DFT-r2SCAN predicts that interstitial H at the Σ9 (221)[1-10] symmetric tilt grain boundary in CsCl-type NiAl (1.35 solute atoms per nm²) (remark: not checked against measurements; a lower structure may exist) has a segregation energy relative to the equivalent site in bulk NiAl (negative if bound), most stable site of -0.57 eV.
scalar-relativistic MP2 gives a pair of neutral Li and Mg atoms in vacuum (lowest electronic state found, head-on collision, by centre-of-mass energy) (remark: not checked against measurements) a distance of closest approach r0 at E = 1000 eV of 0.1891 Å and a distance of closest approach r0 at E = 3000 eV of 0.0980 Å.
PBE0-D3(BJ)//ωB97X-D3(BJ) gives gaseous GeFBr (name: bromofluorogermylene) (remark: not checked against measurements) an ionization energy (adiabatic) of 10.27 eV, a vertical electron affinity of 1.05 eV, an adiabatic electron affinity (AEA) of 1.29 eV and a vertical detachment energy of the anion of 1.48 eV.
LAK + Boltzmann transport with a constant mean free path gives NiMg2La (#63) (r2SCAN structure, axes a < c < b) (remark: the same calculation in r2SCAN missed its lab check; so anisotropic that a polycrystal's value can lie far from the mean) a Hall carrier density at 295 K from the absolute value of the average Hall coefficient of 1.67 ×10²² cm⁻³ and a μH/λ at 295 K (mean free path λ in nm) of 1.82 cm²/Vs.
transition-state theory on rev-vdW-DF2//r2SCAN+rVV10 predicts that the reaction O-H* + MoCp2H2 → O-MoH2(C5H5)* + CpH (MoCp2H2 = bis(cyclopentadienyl)dihydridomolybdenum) at a full inhibitor layer of aniline (bound by aniline + OH* → C6H6N* + H2O; 4.5 per nm²), less one molecule per cell, on a-Al2O3 (7.2 OH/nm²) (1.11 nm² cell, gas at 10 Pa) (remark: not checked against measurements; from a constrained structure, not a true saddle; one patch of a glass that a learned potential made; the slab has a lower form; with estimated vibrations) has a log10 of the first-order rate constant for reaction of the adsorbed species, in s⁻¹, at 250 °C of -45.9.
DFT-r2SCAN gives a Zn atom (bonded to 5 O; 2.59 Å from the defect) at interstitial H (charge -1; as a hydroxyl; nearest metals Zn at 2.3 Å, Zn at 2.6 Å, Zn at 2.6 Å, In at 2.7 Å and Zn at 2.9 Å) in melt-quenched amorphous InGaZnO4 (quench rate 3 K/ps) (remark: such values missed their lab check; a learned potential made the glass; metals trap two of the electrons, and in HSE06 such forms are almost never as stable as charge +1; includes a lasting rearrangement of the glass) a ⁶⁷Zn C_Q of 7.1 MHz and an EFG asymmetry parameter η of 0.21.
DFT-r2SCAN predicts that complex of one Si atom on an Ir site and one Ir vacancy in IrSi (#62) (remark: this method missed its lab check on diffusion in compounds; the perfect crystal would probably distort at 0 K; a lower path may exist; the crystal distorts easily, so it may depend on the cell; may not be converged with the cell's size) has a total activation enthalpy of diffusion along [100], ΔHf + ΔHm, at stoichiometry and 300 °C of 8.44 eV, an E_f + Em for diffusion along [010], stoichiometric crystal at 300 °C of 7.49 eV and an Ea of diffusion along [001], formation energy included, stoichiometric material at 300 °C of 8.24 eV.
LAK on r2SCAN geometries predicts that an O atom (bonded to 1 Ga and 3 Zn; 3.46 Å from the defect) at interstitial H (charge -1; as a hydroxyl; nearest metals Ga at 2.5 Å, Ga at 2.5 Å, Zn at 2.5 Å, Zn at 2.6 Å and Zn at 2.8 Å) in amorphous Ga-Zn oxide (Ga:Zn = 1:1) (remark: such values missed their lab check; a learned potential made the glass; metals trap two of the electrons, and in HSE06 such forms are almost never as stable as charge +1) has a ¹⁷O C_Q of 2.61 MHz.
CCSD(T)//ωB97X-D3(BJ) predicts that the gas-phase dissociation ZnEt(NMe2) → ZnEt + NMe2 (remark: not checked against measurements) has a bond dissociation energy at 0 K of 3.13 eV.
r2SCAN-D4//ωB97X-D3(BJ) predicts that electron attachment to an isolated TaF4(NCO) molecule with dissociation into neutral TaF4 and the NCO⁻ anion (remark: not checked against measurements) has a reaction threshold energy from thermochemistry at 0 K of 1.26 eV.
rev-vdW-DF2 on r2SCAN+rVV10 geometries gives the reaction Si-C + H2S → Si-SH + H-C of one molecule with one Si-C bond in amorphous hydrogenated silicon carbonitride (a-SiCN:H) containing 39 at.% hydrogen (Si36N22C28H54 model) (at one 1.9 Å bond picked as typical, with the attacked Si bonded to 1 N and 3 C, and the leaving C to 1 H and 3 Si at angles of 104°, 110° and 121° to the bond) (remark: not checked against measurements; the glass is a bond-switching model) an energy of the pre-reaction complex relative to the gas-phase molecule and the bare glass of 0.88 eV.
ωB97X-D3(BJ) gives gaseous InH2I (name: dihydridoiodoindium) a centre-to-ligand In–H distance of 1.704 Å, a R_In–I of 2.628 Å, a H-In-H bond angle of 130 degrees and a bond angle ∠(H–In–I) of 115 degrees.
B2GP-PLYP-D3(BJ)//ωB97X-D3(BJ) predicts that the gas-phase dissociation Mo(MeCp)(CO)(NO) → Mo(CO)(NO) + MeCp (remark: not checked against measurements; the double hybrid and the other functionals disagree; a ground state's spin is unsure; spin-contaminated) has a bond dissociation energy at 0 K of 5.65 eV.
DFT-PBEsol gives the band of the O-H stretch of OH bonded to two Zr (6 modes per cell) on hydroxylated (-111)-oriented monoclinic ZrO2 surface with 4.5 × 10¹⁴ bridging OH/cm² (1.3 nm² cell) (remark: not checked against measurements; rough, from few k-points) an infrared intensity per cell, sum of the two in-plane polarizations of 140 km/mol.
rev-vdW-DF2 predicts that the reaction PtCl2(CO)2* + SiH3* → PtCl(CO)2* + SiH3Cl* on Si-terminated PtSi(011) (axes b < a < c) (remark: this method missed its lab check; a pose with a barely broken bond is lower; the barrier may be far too high, as the path may not begin at the reactant's lowest pose; further bonds break past the saddle) has an energy barrier measured from the isolated adsorbed reactants of 0.39 eV.
DFT-r2SCAN predicts that the Hf site occupied by Ti in a stack of amorphous HfO2 between two TiN(001) contacts (2.1 Å from the electrode's outer plane at interface 1, at a site bonded to 1 N + 5 O, 8.6×10¹³ per cm²) (remark: one site in one model; only its sign was checked against measurements) has a Δφbn (positive if EWF rises) of 0.14 eV.
transition-state theory on rev-vdW-DF2//r2SCAN+rVV10 predicts that the reaction MoOCl4 → MoOCl3* + Cl* at a full inhibitor layer of acetic acid (bound by AcOH → C2H3O2* + ½ H2; 7.4 per nm²), less one molecule per cell, on bare W(110) (1.48 nm² cell, gas at 10 Pa) (remark: not checked against measurements; a product has no bond to the surface, and might desorb; each molecule is taken to wait as the bound ion; the inhibitors move aside, over an unknown barrier; the top may be a constrained point on the way into the layer; with estimated vibrations) has a log10 of the back-reaction rate constant in s⁻¹ at 400 °C of 5.7.
rev-vdW-DF2//PBE0-D3(BJ) predicts that the gas-phase reaction CH3CH(CH3)OH → CH3CHCH2 + H2O (remark: not checked against measurements) has a reaction enthalpy at 298 K of 55.6 kJ mol⁻¹.
ωB97M-V/SMD//B3LYP-D4 predicts that Ge–Si bond cleavage in GeH(GeH3)2-SiH3 (a cluster model of SiGe) by OH⁻ in aqueous solution (3 further explicit waters, etchant at 1 mol/L, direct path with no adduct) (remark: this method missed its lab check) has a relative electronic energy of the pre-reactive complex (separated reactants set to zero) of -23.8 kJ mol⁻¹, an electronic energy of the post-cleavage intermediate (new group on the central atom) minus the sum of the electronic energies of the isolated reactants of 49.4 kJ mol⁻¹, an electronic energy of TS2 (H transfer) relative to the separated reactants of 74.5 kJ mol⁻¹ and a ΔE_elec of the product complex vs. separated reactants of -20.6 kJ mol⁻¹.
PBE0-D3(BJ)//ωB97X-D3(BJ) predicts that the gas-phase dissociation WPhCl5 → WPhCl4 + Cl (remark: not checked against measurements) has a bond dissociation energy at 0 K of 1.86 eV.
DFT-r2SCAN predicts that an In atom (neighbours O at 2.07, 2.09, 2.10, 2.14 and 2.39 Å; nearest metal Ga at 3.28 Å; 5.76 Å from the defect) at an O vacancy (charge +1; the missing O was bonded to 2 Ga and 1 Zn; nearest metals Ga at 1.8 Å, Zn at 2.1 Å, Ga at 2.2 Å, Zn at 2.8 Å and Ga at 3.2 Å) in amorphous 2:3:1 indium-gallium-zinc oxide (remark: a learned potential made the glass; it may ionize in a larger cell; this form is never the stable one in HSE06) has a l = 0 component of the spin population in the atom's PAW augmentation sphere of 0.003 electrons, an α minus β p-electron population in the atom's PAW sphere of 0.000 electrons and a nd↑ − nd↓ in the atom's PAW sphere of 0.000 electrons.
optB88-vdW//rev-vdW-DF2 predicts that the reaction Mo(CO)* → Mo* + CO* on Mo/N-terminated β-Mo2N(001) (remark: this method puts whole depositions too far uphill) has a reaction energy E_rxn, non-interacting separate adsorbates of 0.16 eV.
RPBE ΔSCF on r2SCAN+rVV10 geometries predicts that an O atom (bonded to C and Hf, and to 2 Mo of the surface) of intact adsorbed Hf(OMe)4 on (110) surface of molybdenum with a 2×1 superstructure of oxygen in threefold hollows at half-monolayer coverage (coverage 0.89 per nm²) (remark: its lab check passed, but had no case like this) has an EB(O 1s) (EF = 0, calibrated to one experimental line) of 531.45 eV.
ωB97M-V//ωB97X-D3(BJ) predicts that gaseous Te(CF3)⁺ (cation of: (trifluoromethyl)tellurium) has a ground state multiplicity M of 3.
PBE0-D3(BJ)//ωB97X-D3(BJ) gives the gas-phase dissociative ionization e⁻ + SiMe3(Me-amd) → SiMe3 + Me-amd⁺ (rearranged) + 2 e⁻ (Me-amd: N,N'-dimethylacetamidinato) (remark: not checked against measurements) a reaction threshold energy from thermochemistry at 0 K of 12.08 eV.
HSE06 ΔSCF on r2SCAN geometries gives an O atom (of a hydroxyl; neighbours Zn at 1.99 Å (which has 4 O), In at 2.23 Å (6 O), In at 2.35 Å (7 O); H at 0.969 Å; 0.97 Å from the defect) at interstitial H (charge -1; as a hydroxyl; nearest metals Zn at 2.3 Å, In at 2.6 Å, In at 2.7 Å, In at 3.0 Å and In at 3.0 Å) in amorphous 2:1:1 indium-gallium-zinc oxide (remark: a learned potential made the glass; it may ionize in a larger cell; metals trap two of the electrons, and in HSE06 such forms are almost never as stable as charge +1; without the cell's charged background, about 0.2 eV higher per unit of positive charge) an O 1s binding energy relative to the average for oxygen in the defect-free film of 1.73 eV.
harmonic transition-state theory on r2SCAN+rVV10//rev-vdW-DF2 predicts that CHCHCHC(ads) → CHCHC(ads) + CH(ads) on HfSi(210) (Si termination, cell axes b < c < a) (remark: the same calculation in rev-vdW-DF2 missed its lab check on barriers) has a log10 of the forward rate coefficient in s⁻¹ at 200 °C of -1.5, a log10 of the forward rate coefficient in s⁻¹ at 300 °C of 1.1, a log10 of the forward rate coefficient in s⁻¹ at 400 °C of 2.9 and a 300 °C reverse rate constant per site at unit coverages, log10(k/s⁻¹) of 2.1.
LC-ωPBE-D3(BJ)/SMD//B3LYP-D4 with no outer waters gives the aqueous-phase conversion of [Al(H2O)6]³⁺ to [Al(SO4)(H2O)5]⁺ by uptake of SO4²⁻ and loss of H2O (ligand, in any protonation state: sulfate) (remark: the same calculation in ωB97M-V/SMD missed its lab check; the method's mean absolute error on like measurements is 8.8 log units) a log K for binding at 25 °C of 17.6.
scalar-relativistic PBE0 gives a pair of neutral Ga and Rh atoms in vacuum (lowest electronic state found, head-on collision, by centre-of-mass energy) (remark: not checked against measurements) a distance of closest approach r0 at E = 1 eV of 1.745 Å, a distance of closest approach r0 at E = 3 eV of 1.671 Å, a distance of closest approach r0 at E = 10 eV of 1.523 Å, a distance of closest approach r0 at E = 30 eV of 1.331 Å, a distance of closest approach r0 at E = 100 eV of 1.085 Å and a distance of closest approach r0 at E = 300 eV of 0.847 Å.
LAK on r2SCAN geometries gives a Zn atom (bonded to 5 O; 3.70 Å from the defect) at an O vacancy holding one H (charge +1; as H on metal; the missing O was bonded to 1 In and 2 Ga; nearest metals Ga at 1.9 Å, Ga at 1.9 Å, In at 2.7 Å, Zn at 3.4 Å and In at 3.5 Å) in amorphous 1:3:2 indium-gallium-zinc oxide (remark: such values missed their lab check; a learned potential made the glass) a ⁶⁷Zn C_Q of -31.3 MHz.
DFT-r2SCAN gives an O atom (bonded to 1 Ga and 2 Zn; 3.09 Å from the defect) at interstitial H (charge -1; as H on metal; nearest metals Zn at 1.6 Å, In at 1.9 Å, In at 3.0 Å, Zn at 3.3 Å and Zn at 3.3 Å) in amorphous 2:2:1 indium-gallium-zinc oxide (remark: such values missed their lab check; a learned potential made the glass; usually not the lowest form at this charge; includes a lasting rearrangement of the glass) a ¹⁷O C_Q of 3.74 MHz and an EFG asymmetry parameter η of 0.49.
scalar-relativistic MP2 predicts that a pair of neutral Si and Xe atoms in vacuum (lowest electronic state found, relative to the separate atoms) (remark: not checked against measurements) has an interaction energy ΔE_int at 2.8 Å of 0.019 eV.